At the DFT (r2SCAN) level, BaGaF6 [R-3m] shows a quadratic spin-wave dispersion coefficient of 326 meV Å² and an exchange stiffness parameter of 1.2 pJ/m.
According to r2SCAN with HSE06 band edges, Nb on the W site in cubic HfW2O8 [P213] (4a site, fractional coordinates 0.85, 0.85, 0.85, growth limit where the defect forms most readily) (remark: further charges may be stable) has a midgap formation energy of 0.95 eV.
At the DFT (r2SCAN) level, the 193Ir Mössbauer parameters of monoclinic Fe4RhIr [C2/m] shows a quadrupolar splitting for Ir of 0.31 mm/s, an iridium electric field gradient (Vzz) of 1.94 ×10²¹ V/m² and a ηQ(Ir) of 0.47.
At the r2SCAN+rVV10 level, the 197Au Mössbauer parameters of tetragonal Hg2AuInS4 [I-42m] shows a quadrupolar splitting for Au of 0.46 mm/s, a gold electric field gradient (Vzz) of 4.32 ×10²¹ V/m² and a ηQ(Au) of 0.00.